{"compound": "ScRh4Si2 (001)", "space_group": "Pnma", "method": "DFT-r2SCAN", "work function [eV]": 4.57}